[SCAN+rVV10] Y2NiGe3 in P6/mmm, Zn substituting for Ni, 1 in 4: density of states within about 0.4 eV of the Fermi energy = 0.355 states/eV per atom
[r²SCAN] Co2Si3 in P-3m1, (0001) surface, t_film = 9.3 Å (remark: doubtful: a missing or small moment may come from starting with too little spin, or none): density of states within about 0.2 eV of the Fermi energy = 0.647 states/eV per atom
[rev-vdW-DF2] Al2ScYN4 in R3m, (11-20) surface, t_film = 4.7 Å: E_vac − E_CBM = 2.96 eV
[HSE] ordered HgS0.25Se0.75 in Pmn21 (remark: doubtful: the k-mesh, or the interpolation on it, may be too coarse): calculated width of the largest electronic gap close to E_F = 0.272 eV
[SOGGA] ScZr12Zn3 in P4/mmm, Hf substituting for Zr (site 3 of 5), 1 in 24 (remark: doubtful: it includes the strain energy of another functional's geometry): energy of substitution = 0.11 eV
[r²SCAN] InRh4NbMg2 in P4/mmm, neutral missing Nb atom, supercell of 32 atoms: average outward breathing displacement of the defect's nearest neighbours = 0.067 angstrom, max. displacement of host atoms = 0.097 angstrom
[r²SCAN] NiCo5 in P-62m: E_f = -0.02 eV/atom
[vdW-DF-cx] Co2YLa in C2: density of states within about 0.4 eV of the Fermi energy = 1.278 states/eV per atom
[DFT-LDA] ZnPt6La2 in P-3m1 (remark: doubtful: it includes the strain energy of another functional's geometry): E_f = -0.84 eV/atom
[HSE] InPd, film, in (001) orientation,, ~10 Å thick, outermost In replaced by Sn (remark: doubtful): density of states within about 0.2 eV of the Fermi energy = 0.293 states/eV per atom
[r2SCAN+SOC] AuIr3Ca2Ge4 in P-4m2, neutral interstitial Xe atom, supercell of 30 atoms: density of states within about 0.4 eV of the Fermi energy = 0.403 states/eV per atom
[r²SCAN] Sn2BaO3 in Imma, (001) surface, t_film = 10.3 Å: E_vac − E_CBM = 3.14 eV
[HSE] CaO2 in Immm, (001) surface, t_film = 13.7 Å: calculated smallest direct gap = 4.113 eV
[PBEsol+DMFT] Mn2PtPd in Pmmm, (110) surface, 6.6 Å film (remark: not the ground state): largest lasting magnetic moment of any d shell in the paramagnetic regime = 4.094 Bohr magnetons, max. instantaneous d moment = 4.166 Bohr magnetons
[GGA-PBEsol] ordered In0.5Ga0.5Bi in I-42d, (110) surface, t_film = 6.9 Å: vacuum work function = 4.30 eV
[WC] WZn2O4 in C2/c, (001) surface, t_film = 6.5 Å (remark: doubtful: the cells may differ in a second way, such as a distortion that only some of them made, so their differences needn't come from the stated change): E_vac − E_CBM = 3.22 eV